{"formula": "ZrTiN2", "sg": "P4/mmm", "case": "-1.6% biaxial strain in the (001) plane", "xc": "LAK", "density of states within about 0.2 eV of the Fermi level [states/eV per atom]": 0.416, "mean Fermi velocity [10⁵ m/s]": 7.294, "energy relative to the unstrained cell [meV/atom]": 12.21, "mean in-plane stress, positive in tension [GPa]": -11.03}
{"formula": "rhombohedral InGaO3", "sg": "R3c", "case": "+1.6% (11-20) biaxial strain", "measured": "unstrained InGaO3 (β-Ga2O3 type, C2/m): band gap = 3.3 eV (approximate)", "xc": "HSE06@PBE", "theoretical smallest direct gap [eV]": 3.167}
{"formula": "cubic CsGeCl3", "xc": "r2SCAN meta-GGA", "volume [Å³ per atom]": 29}
{"formula": "rhombohedral PbBi2ZrO6", "sg": "R3", "xc": "DFT-LDA", "volume [Å³ per atom]": 15}
{"formula": "TiIrO4", "sg": "Pmmm", "xc": "DFT-LDA", "remark": "doubtful: it includes the strain energy of another functional's geometry", "energy of formation [eV per atom]": -2.2}
{"formula": "orthorhombic RuCoNiSi6", "sg": "Imm2", "xc": "r2SCAN meta-GGA", "density of states within about 0.2 eV of the Fermi level [states/eV per atom]": 0.311}
{"formula": "Ag2CdGeSe4", "sg": "Fmm2", "xc": "PET-OMat-S (machine-learned potential)", "energy relative to the I-4 order [meV/atom]": 7.593}
{"formula": "rhombohedral EuCO3", "sg": "R3m", "case": "under an applied pressure of 6 GPa", "xc": "PET-OMat-S (machine-learned potential)", "volume [Å³ per atom]": 12}
{"formula": "orthorhombic ordered Sr0.5Ca0.5RuO3", "sg": "Imm2", "xc": "AM05", "density of states within about 0.2 eV of the Fermi level [states/eV per atom]": 0.742, "spin polarisation near the Fermi level [%]": -5.28, "largest spin moment on one atom [μB]": 0.652}
{"formula": "Cd2AsCl", "case": "sheet", "xc": "DFT-LDA", "remark": "doubtful: the k-mesh, or the interpolation on it, may be too coarse", "lowest optical phonon at the zone centre (negative if imaginary) [cm⁻¹]": 34.66}
{"formula": "tetragonal WO2Br", "sg": "P4/mmm", "xc": "DFT (PBE)", "density of states within about 0.2 eV of the Fermi level [states/eV per atom]": 0.445, "mean Fermi velocity [10⁵ m/s]": 5.837}
{"formula": "tetragonal Ba2HfTe4", "sg": "I4/mmm", "case": "+1.6% (001) biaxial strain", "xc": "DFT (PBE)", "remark": "doubtful", "density of states within about 0.2 eV of the Fermi level [states/eV per atom]": 0.094}
{"formula": "La2Ni8InGa", "sg": "P-6m2", "xc": "MACE-MPA-0 (machine-learned potential)", "remark": "without LO-TO splitting", "top optical phonon [cm⁻¹]": 293}
{"formula": "rhombohedral ScCu3Se3", "sg": "R-3", "case": "under an applied pressure of 5 GPa", "xc": "HSEsol", "theoretical smallest direct gap [eV]": 1.794}
{"formula": "Sc4GaN5", "sg": "C2/m", "xc": "PET-OMat-S (machine-learned potential)", "shear modulus (Hill average) [GPa]": 123.4, "Young's modulus (Hill average) [GPa]": 304.9, "Poisson's ratio (Hill average)": 0.235, "longitudinal speed of sound in a polycrystal [km/s]": 8.687, "transverse speed of sound in a polycrystal [km/s]": 5.112, "elastic Debye temperature [K]": 753.1}
{"formula": "hexagonal Sn2InN", "sg": "P63/mmc", "xc": "DFT (PBEsol)", "density of states within about 0.2 eV of the Fermi level [states/eV per atom]": 0.362}
{"formula": "monoclinic ScInGaN3", "sg": "C2/c", "xc": "DFT (PBE)", "volume [Å³ per atom]": 12}
{"formula": "hexagonal TaN", "sg": "P-62m", "case": "+1.6% axial strain in the [0001] direction", "xc": "DFT (PBEsol)", "mean transverse strain [%]": -0.353}
{"formula": "tetragonal ZnCd2F2Br4", "sg": "I4/mmm", "xc": "DFT (PBEsol)", "theoretical band gap [eV]": 1.8}
{"formula": "tetragonal Al5InN6", "sg": "P4/mmm", "xc": "DFT (PBEsol)", "density [g/cm³]": 5.037, "mean distance to the nearest neighbour [Å]": 1.996, "lattice constant a [Å]": 2.965, "lattice constant c [Å]": 12.52, "mean distance from the Al site to its 6 nearest neighbours [Å]": 2.078}
{"formula": "tetragonal ordered Mg0.2Zn0.8O", "sg": "I-4", "case": "+2% (001) biaxial strain", "xc": "rigid-ion Morse (force field)", "volume [Å³ per atom]": 12}
{"formula": "rhombohedral ordered Si0.5Sn0.5", "sg": "R-3m", "case": "+2% (11-20) biaxial strain", "xc": "DFT (PBEsol)", "volume [Å³ per atom]": 28}
{"formula": "cubic LaPbAlNbO6", "sg": "F-43m", "xc": "r2SCAN+rVV10", "density of states within about 0.2 eV of the Fermi level [states/eV per atom]": 0.534}
{"formula": "monoclinic Pt3NiGeSi3", "sg": "Pm", "xc": "MACE-MPA-0 (machine-learned potential)", "lowest optical phonon at the zone centre (negative if imaginary) [cm⁻¹]": 45.02}